Calculated properties

Q: What does DFT-r2SCAN give for CsMgZn3As3 (Pmm2)?
A: The heat of formation is -0.52 eV atom⁻¹.

Q: What does SevenNet-l3i5 (machine-learned potential) give for triclinic Ta6S (P-1)?
A: The heat of formation is -0.27 eV atom⁻¹.